First-principles data

Calculations on gaseous IrH2F2 (name: difluorodihydridoiridium) with ωB97X-D3(BJ) yield a Ir-H distance (center to ligand) of 1.522 Å, a Ir-F distance (center to ligand) of 1.895 Å, a F-Ir-F angle of 171 degrees, a smallest F-Ir-H angle of 93 degrees, a largest F-Ir-H angle of 94 degrees and a H-Ir-H angle of 75 degrees.
With ωB97X-D3(BJ), we obtain for the gas-phase ligand-exchange reaction IrH(CO)4 + AlCl3 → IrCl(CO)4 + AlHCl2 a Ir-H distance (reacting bond in the first reactant) of 1.62 Å, a Ir-H Mayer bond order (reacting bond in the first reactant) of 0.76, a Hirshfeld charge on the Ir in the first reactant of -0.02 e, a Al-Cl distance (reacting bond in the second reactant) of 2.07 Å, a Al-Cl Mayer bond order (reacting bond in the second reactant) of 1.27 and a Hirshfeld charge on the Al in the second reactant of 0.54 e.
With ωB97X-D3(BJ), we obtain for gaseous IrH(CO)4 (name: tetracarbonylhydridoiridium) a Ir-H distance of 1.618 Å, a shortest Ir-C distance (center to ligand) of 1.945 Å, a longest Ir-C distance (center to ligand) of 1.972 Å, a smallest C-Ir-C angle of 96 degrees, a largest C-Ir-C angle of 119 degrees and a smallest C-Ir-H angle of 84 degrees.
With ωB97X-D3(BJ), we obtain for the gas-phase ligand exchange IrF6 + SiH(CH3)3 → IrHF5 + SiF(CH3)3 a Ir-H distance (new bond in the first product) of 1.59 Å, a Ir-H Mayer bond order (new bond in the first product) of 0.88, a Hirshfeld charge on the Ir in the first product of 0.77 e, a Si-F distance (new bond in the second product) of 1.62 Å, a Si-F Mayer bond order (new bond in the second product) of 1.07 and a Hirshfeld charge on the Si in the second product of 0.45 e.
Calculations on the reactant complex for gas-phase abstraction from IrH(CO)4 by atomic hydrogen to give Ir(CO)4 and H2 (S = 1/2) with ωB97X-D3(BJ) yield a Ir-H distance (bond that the reaction breaks) of 1.62 Å, a Ir-H Mayer bond order (bond that the reaction breaks) of 0.75, a H-H distance (bond that the reaction forms) of 3.19 Å and a H-H Mayer bond order (bond that the reaction forms) of 0.00.
With ωB97X-D3(BJ), we obtain for gaseous IrH(PF3)3⁺ (doublet, cation of: hydridotris(trifluorophosphine)iridium) a Ir-H distance of 1.626 Å, a shortest Ir-P distance (center to ligand) of 2.275 Å, a longest Ir-P distance (center to ligand) of 2.307 Å, a smallest H-Ir-P angle of 81 degrees, a largest H-Ir-P angle of 179 degrees and a smallest P-Ir-P angle of 98 degrees.
Calculations on gaseous IrH(PF3)4 with PBE0-D3(BJ) yield a Ir-H distance (centre to ligand) of 1.625 Å, a shortest Ir-P distance (centre to ligand) of 2.204 Å, a longest Ir-P distance (centre to ligand) of 2.228 Å, an intrinsic atomic orbital charge on the central Ir of 0.02 e and a Bader charge on the central Ir of -0.26 e.
With ωB97X-D3(BJ), we obtain for the gas-phase IrH(CO)4···AlCl3 adduct formed prior to ligand exchange to IrCl(CO)4 and AlHCl2 (singlet spin state) a Ir-H distance (bond that the reaction breaks) of 1.62 Å, a Ir-H Mayer bond order (bond that the reaction breaks) of 0.76, a Al-Cl distance (bond that the reaction breaks) of 2.13 Å, a Al-Cl Mayer bond order (bond that the reaction breaks) of 1.09, a Ir-Cl distance (bond that the reaction forms) of 3.79 Å and a Ir-Cl Mayer bond order (bond that the reaction forms) of 0.00.